{"formula": "NbVRu2", "sg": "P4/mmm", "case": "(110) surface, 4.1 Å film", "xc": "r²SCAN", "density of states within about 0.2 eV of the Fermi level [states/eV per atom]": 1.363}
{"formula": "Sr2UCu2S5", "sg": "C2/m", "case": "(010) surface, 3.9 Å film", "xc": "HSE", "largest spin moment on one atom [μB]": 1.822}
{"formula": "monoclinic ordered CaSn0.5Si0.5O3", "sg": "No. 12", "xc": "HSE", "mean distance from Sn to its 6 nearest neighbours [Å]": 2.055, "mean distance from Si to its 6 nearest neighbours [Å]": 1.862}
{"formula": "RhPtNiAl3", "sg": "P4mm", "xc": "HSE", "density of states within about 0.4 eV of the Fermi level [states/eV per atom]": 0.262}
{"formula": "pyrite-type magnesium ditelluride", "case": "(110) facet, 7.4 Å thick film", "xc": "GGA-PBEsol", "calculated band gap [eV]": 0.91}
{"formula": "monoclinic RbTlIn2I4", "sg": "No. 10", "xc": "HSE", "calculated band gap [eV]": 2.64}
{"formula": "orthorhombic SnSi5C3Ge3", "sg": "No. 25", "case": "As substituting for C (As_C) (site 1 of 3), substitution level 1/12", "xc": "r²SCAN", "substitution energy [eV]": -0.39}
{"formula": "hexagonal Mg3Hf3Zr", "sg": "No. 176", "case": "(0001) facet, 12.3 Å thick film", "xc": "N12", "remark": "doubtful: it includes the strain energy of another functional's geometry", "surface energy [J/m²]": 1.49}